Computed values

Formula  Space group  Functional  First-neighbor distance r(Pu–S) [Å]  First-neighbor distance r(Pb–S) [Å]  First-neighbor distance r(Rb–S) [Å]
Rb₃Pb₂PuS₆  C2/m  r2SCAN+rVV10  2.65  2.95  3.25